Computed values

CuSiB6 (space group No. 61) (spin-restricted) was studied in hybrid DFT (HSE06), where its E_f equals 0.00 eV per atom.

Cd2HfO4 (space group No. 62) was studied in DFT (r2SCAN), where its E_f equals -2.25 eV per atom.

Within HSE06+D3, Ag2CdSiTe4 (space group No. 7) is found to have an E_f of -0.18 eV per atom.

Measurements on BeCO3 (phase not stated) find a formation enthalpy of -245 kcal/mol (298.15 K). Within DFT (r2SCAN), BeCO3 (space group R-3c) is found to have an E_f of -1.79 eV per atom.

Fe2Co (space group No. 12) was studied in DFT (r2SCAN), where its E_f equals -0.17 eV per atom.

Within DFT (r2SCAN), Rb4NbInP4 (space group No. 23) is found to have an E_f of -0.63 eV per atom.

Within r2SCAN+rVV10, MgAl3NOF12 (space group No. 25) is found to have an E_f of -3.27 eV per atom.

Cs2RbTaO4 (space group R-3) was studied in PBE0, where its E_f equals -2.26 eV per atom.

BiSbO2S (space group No. 36) was studied in DFT (r2SCAN), where its E_f equals -1.03 eV per atom.

Within r2SCAN+rVV10, AuTaO4 (space group C2/c) is found to have an E_f of -1.83 eV per atom.

BaPtO3 (space group No. 185) was studied in hybrid DFT (HSE06), where its E_f equals -1.58 eV per atom.

Within DFT (r2SCAN), NiBe3 (space group Pmma) is found to have an E_f of -0.29 eV per atom.

rock-salt LaO (space group Fm-3m) was studied in DFT (r2SCAN), where its E_f equals -3.03 eV per atom.

MoGeAs (space group No. 12) was studied in hybrid DFT (HSE06), where its E_f equals -0.19 eV per atom.

Within r2SCAN+D4, Sb2Te (space group P-3m1) is found to have an E_f of 0.02 eV per atom.

Within r2SCAN+rVV10, AgGa3Te5 (space group No. 146) is found to have an E_f of -0.33 eV per atom.

Within DFT (r2SCAN), Na2CuAs (space group No. 63) is found to have an E_f of -0.47 eV per atom.

Nb4VC5 (space group I4/m) was studied in DFT (r2SCAN), where its E_f equals -0.58 eV per atom.

Ba3La(BO3)3 (space group No. 148) was studied in PBE0, where its E_f equals -3.01 eV per atom.

As measured, AgZn3 (P63/mmc) has a formation enthalpy of -21.8 kJ/mol, or -0.0564 eV/atom (298 K). Within DFT (r2SCAN), AgZn3 (space group No. 166) is found to have an E_f of 0.01 eV per atom.

Within hybrid DFT (HSE06), InP10N17 (space group No. 8) is found to have an E_f of -0.35 eV per atom.

Within DFT (r2SCAN), La2GaSbO7 (space group No. 74) is found to have an E_f of -2.73 eV per atom.

Within DFT (r2SCAN), Zn(OH)2·H2O (space group No. 159) is found to have an E_f of -1.15 eV per atom.

La2O2(O2) (space group Immm) was studied in DFT (r2SCAN), where its E_f equals -3.06 eV per atom.